Compound & Symmetry & Case & Method & Result \\
\hline
Sb$_{2}$Te$_{3}$ (antimony telluride) & - & PKA on the Sb sublattice, Bi2Te3-type, 6 Te nearest neighbours, 140 atoms, 0 K, lattice fixed at r2SCAN+rVV10, PKA launched about 3° off [11$\bar{2}$0], 43° away from a bonded neighbour, passing 0.2 Å from the Sb atom lying 4.3 Å ahead, one run with an 7.57 eV PKA & r2SCAN molecular dynamics & distance between the recoiling atom and its original site 865.28 fs into the recoil 2.66 Å \\
BN (boron nitride) & - & PKA on the N sublattice, hexagonal BN structure, bonded to 3 B, 192-atom cell at 0 K, at r2SCAN+rVV10's lattice, kicked about 3° off [-1010], 3° from pointing at a bonded neighbour, on a line that passes 0.1 Å from the B atom 1.4 Å ahead, one trajectory after a recoil of 88.7 eV & r2SCAN molecular dynamics & distance between the recoiling atom and its original site 291.76 fs into the recoil 0.04 Å \\
InP (indium phosphide) & No. 216 & PKA on the In sublattice, PKA bonded to 4 P, 144-atom supercell, T = 0 K, recoil about 3° off [111] and 3° from the direction to a bonded neighbor, impact parameter 0.1 Å with the P atom 2.5 Å ahead, single trajectory at a PKA energy of 11.9 eV & r2SCAN molecular dynamics & distance between the recoiling atom and its original site 7.73 fs into the recoil 0.34 Å; distance between the recoiling atom and its original site 10.33 fs into the recoil 0.45 Å; distance between the recoiling atom and its original site 15.84 fs into the recoil 0.67 Å; distance between the recoiling atom and its original site 22.27 fs into the recoil 0.89 Å; distance between the recoiling atom and its original site 32.81 fs into the recoil 1.14 Å; distance between the recoiling atom and its original site 50.43 fs into the recoil 1.46 Å \\
Si$_{2}$N$_{2}$O (disilicon dinitride oxide) & - & PKA on the Si sublattice, in sinoite (c < b < a), an atom bonded to 3 N and 1 O in a 200-atom cell at 0 K, recoiling along [0.4 -1 0.14], 32° off-bond, 0.5 Å from the Si atom 3.0 Å ahead, one 56.3 eV recoil event & r2SCAN molecular dynamics & distance between the recoiling atom and its original site 36.96 fs into the recoil 2.33 Å; distance between the recoiling atom and its original site 55.3 fs into the recoil 2.62 Å; distance between the recoiling atom and its original site 83.28 fs into the recoil 2.36 Å; distance between the recoiling atom and its original site 123.46 fs into the recoil 1.56 Å; distance between the recoiling atom and its original site 184.81 fs into the recoil 1.53 Å; distance between the recoiling atom and its original site 275.46 fs into the recoil 1.20 Å \\